Computed values

Q: What does r²SCAN-D4//ωB97X-D3(BJ) give for the ligand redistribution Ga(CH3)3(g) + BCl3(g) → Ga(CH3)2Cl(g) + BCl2CH3(g) (remark: not checked against measurements)?
A: The enthalpy change from reactants to products at 298 K is -92.6 kJ mol⁻¹.

Task: estimate the CCSD(T)//ωB97X-D3(BJ) result for the gas-phase ligand exchange Ni(CH2CHCH2)Cp + Zn(C2H5)2 → Ni(C2H5)Cp + Zn(CH2CHCH2)(C2H5) (remark: not checked against measurements; a large T1 diagnostic).
Answer: enthalpy change from reactants to products at 298 K 103.2 kJ mol⁻¹

Q: What does ωB97M-V//ωB97X-D3(BJ) give for the ligand redistribution ZrF4(g) + AlH3(g) → ZrHF3(g) + AlH2F(g) (remark: not checked against measurements)?
A: The enthalpy change from reactants to products at 298 K is 30.0 kJ mol⁻¹, the ΔG_rxn (100 °C, 1 bar) is 21.0 kJ mol⁻¹, the ΔG_rxn (200 °C, 1 bar) is 18.6 kJ mol⁻¹, the ΔG_rxn (300 °C, 1 bar) is 16.3 kJ mol⁻¹ and the ΔG_rxn (400 °C, 1 bar) is 13.9 kJ mol⁻¹.

Q: What does RPBE//PBE0-D3(BJ) give for the gas-phase reaction Al(CH2CHCH2)I2 → Al(CH2CHCH)I + HI (remark: not checked against measurements)?
A: The molar enthalpy of reaction at 298 K is 198.4 kJ mol⁻¹.

Q: What does PBE0-D3(BJ) give for the gas-phase reaction Se(SiMe3)2 + NH3 → Se(SiMe3)(NH2) + SiHMe3 (remark: not checked against measurements)?
A: The reaction enthalpy change, ΔH_rxn (298 K) is 173.1 kJ mol⁻¹ and the entropy of reaction at 298 K and 1 bar is 29 J/(mol K).

Q: What does CCSD(T)//ωB97X-D3(BJ) give for the gas-phase silylation reaction Ni(CH2CHCH2)2 + Si2H6 → Ni(CH2CHCH2)(SiH3) + SiH3CH2CHCH2 (remark: not checked against measurements; a large T1 diagnostic)?
A: The enthalpy change from reactants to products at 298 K is 122.2 kJ mol⁻¹.

Q: What does CCSD(T)//PBE0-D3(BJ) give for the gas-phase reaction Hf(tBu)(NMe2)3 → HfH(NMe2)3 + Me2C=CH2 (remark: not checked against measurements)?
A: The reaction enthalpy change, ΔH_rxn (298 K) is 88.3 kJ mol⁻¹.

Q: What does CCSD(T)//PBE0-D3(BJ) give for the gas-phase reaction B(NEt2)3 + H2O → B(NEt2)2(OH) + HNEt2 (remark: not checked against measurements)?
A: The reaction enthalpy change, ΔH_rxn (298 K) is -28.8 kJ mol⁻¹.

Task: estimate the PBE0-D3(BJ) result for the gas-phase reaction Sn(iPr)(NMe2)3 → SnH(iPr)(NMe2)2 + MeN=CH2 (remark: not checked against measurements).
Answer: reaction enthalpy change, ΔH_rxn (298 K) 108.9 kJ mol⁻¹ and entropy of reaction at 298 K and 1 bar 181 J/(mol K)

Task: estimate the ωB97M(2)//PBE0-D3(BJ) result for the gas-phase reaction BH2OH → BHO + H2 (remark: not checked against measurements).
Answer: molar enthalpy of reaction at 298 K 41.4 kJ mol⁻¹

Task: estimate the r²SCAN-D4//PBE0-D3(BJ) result for the gas-phase reaction Hf(MeCp)2Me(OMe) + NH3 → Hf(MeCp)2(NH2)(OMe) + CH4 (remark: not checked against measurements).
Answer: reaction enthalpy change, ΔH_rxn (298 K) -95.2 kJ mol⁻¹

Task: estimate the CCSD(T)//PBE0-D3(BJ) result for the gas-phase reaction BMe2(vinyl) → BHMe2 + C2H2 (remark: not checked against measurements).
Answer: reaction enthalpy change, ΔH_rxn (298 K) 192.7 kJ mol⁻¹

Task: estimate the PBE0-D3(BJ)//ωB97X-D3(BJ) result for the gas-phase reaction SiCl(CH3)3 + SiH(OSiH3)3 → Si(CH3)3(Si(OSiH3)3) + HCl (second reactant: a molecular model of a hydride; surface modeled: silica) (remark: not checked against measurements).
Answer: enthalpy change from reactants to products at 298 K 113.4 kJ mol⁻¹

Task: estimate the ωB97M-V//PBE0-D3(BJ) result for the gas-phase reaction Sb(OEt)3 + NH3 → Sb(NH2)(OEt)2 + EtOH (remark: not checked against measurements).
Answer: reaction enthalpy change, ΔH_rxn (298 K) 34.7 kJ mol⁻¹, ΔG (298 K, 1 bar) 26 kJ mol⁻¹, ΔG (500 K, 1 bar) 17 kJ mol⁻¹ and ΔG (700 K, 1 bar) 8 kJ mol⁻¹

Q: What does r²SCAN-D4//PBE0-D3(BJ) give for the gas-phase reaction Al(tBu)3 + HF → Al(tBu)2F + isobutane?
A: The reaction enthalpy change, ΔH_rxn (298 K) is -229.6 kJ mol⁻¹.

Task: estimate the PW6B95-D3(BJ)//ωB97X-D3(BJ) result for the gas-phase reaction MoO2Br2 + Si(NH2)4 → MoO2(NHSi(NH2)3)Br + HBr (second reactant: a molecular model of an amino group; surface modeled: silicon nitride) (remark: not checked against measurements; the pair has a much lower bound form, so the molecule may stay on the site instead; the new group bends back onto the metal, which a surface may not allow).
Answer: enthalpy change from reactants to products at 298 K 7.4 kJ mol⁻¹